First-principles data

Ga$_{3}$Rh$_{4}$Y (R-3m)
functional: DFT-r2SCAN
product of resistivity and electron mean free path along the least favourable axis: 44.8 ×10⁻¹⁶ Ω m²

CuPd$_{4}$Sb (C2/m)
functional: DFT-r2SCAN
product of resistivity and electron mean free path along the least favourable axis: 16.5 ×10⁻¹⁶ Ω m²

La6PdGa2 (P-62m)
functional: DFT-r2SCAN
product of resistivity and electron mean free path along the least favourable axis: 48.1 ×10⁻¹⁶ Ω m²

Ni$_{5}$GeB (P4/mmm)
functional: DFT-r2SCAN
product of resistivity and electron mean free path along the least favourable axis: 11.9 ×10⁻¹⁶ Ω m²
spin polarization of the current: -12 %

Sn$_{2}$In$_{2}$Sr (P-3m1)
functional: DFT-r2SCAN
product of resistivity and electron mean free path along the least favourable axis: 87.3 ×10⁻¹⁶ Ω m²

Mo$_{5}$W (Cmmm)
functional: DFT-r2SCAN
product of resistivity and electron mean free path along the least favourable axis: 7.51 ×10⁻¹⁶ Ω m²

Pd$_{5}$IrV$_{2}$ (Amm2)
functional: DFT-r2SCAN
product of resistivity and electron mean free path along the least favourable axis: 24.5 ×10⁻¹⁶ Ω m²

Ga$_{9}$Hf$_{2}$Mg (P4/mmm)
functional: DFT-r2SCAN
product of resistivity and electron mean free path along the least favourable axis: 13.5 ×10⁻¹⁶ Ω m²

BeZr$_{2}$As (P2$_{1}$/m)
functional: DFT-r2SCAN
product of resistivity and electron mean free path along the least favourable axis: 30.7 ×10⁻¹⁶ Ω m²

Mg3Pt4Al7 (C2/m)
functional: DFT-r2SCAN
product of resistivity and electron mean free path along the least favourable axis: 23.1 ×10⁻¹⁶ Ω m²

Pt$_{2}$RhV (Amm2)
functional: DFT-r2SCAN
product of resistivity and electron mean free path along the least favourable axis: 19.4 ×10⁻¹⁶ Ω m²
spin polarization of the current: 42 %

Zn$_{9}$Ag$_{2}$Sr (R-3m)
functional: DFT-r2SCAN
product of resistivity and electron mean free path along the least favourable axis: 28.8 ×10⁻¹⁶ Ω m²